Calculated properties

ZrTiSnS6 (P3m1), neutral Ti vacancy, 36-atom cell by rVV10 (remark: doubtful: the moment doesn't fit the electron count, so bands are partly filled on this k-mesh) => net spin magnetisation per cell 0.667 μB, largest local magnetic moment (spin contribution) 0.106 μB
NiAl2, (100)-oriented slab, ~8 Å thick ({100} of the parent tetragonal lattice), outermost Al replaced by Si by PBEsol (remark: doubtful) => density of states within about 0.2 eV of the Fermi energy 0.347 states/eV per atom
Pb3Sn3SeTe5 (P2/m), neutral Pb vacancy (next to 2 Se and 4 Te), 24-atom cell, from the pure elements by r2SCAN => E_f 1.23 eV
hexagonal SrRhAs(11-20) surface (No. 194), 4.2 Å thick film by TM => calculated band-gap energy 0.00 eV
orthorhombic SrZnGa2Sn (No. 44), neutral Sn interstitial, calculated in a cell of 25 atoms by PBEsol => density of states within about 0.4 eV of the Fermi energy 0.326 states/eV per atom
tetragonal Ba2MoO4(001) surface (No. 139), 20.2 Å thick film by LDA => density of states within about 0.2 eV of the Fermi energy 0.438 states/eV per atom
trigonal HfZrBiSb(11-20) surface (No. 164), 10.3 Å thick film by r2SCAN => ⟨dNN⟩ 2.836 Å, z_max − z_min of the slab's atomic positions 8.833 Å, shortest interatomic distance 2.764 Å
tetragonal Mg4SnSb(101) surface (No. 123), 11.8 Å thick film by PBEsol => work function Φ 2.90 eV
inverse trirutile WV2O6(001) surface, 8.6 Å thick film by PET-OMat-S (machine-learned potential) => surface energy per unit area 1.30 J/m^2
orthorhombic Sc3TiN4 (No. 65) by HSE06 => density of states within about 0.4 eV of the Fermi energy 0.158 states/eV per atom
Sc3GaAl2N6 (P-3m1), neutral Sc vacancy (site 2 of 2), 48-atom cell by DD-r2SCANH => calculated gap between the highest occupied and lowest unoccupied levels 0.000 eV, net spin magnetisation per cell 1 μB, largest local magnetic moment (spin contribution) 0.198 μB
orthorhombic In4Al2P3As3 (No. 25), neutral As-on-In antisite (site 3 of 4), calculated in a cell of 24 atoms by LDA => calculated maximum gap around the Fermi energy 0.255 eV, calculated gap between the highest occupied and lowest unoccupied levels 0.255 eV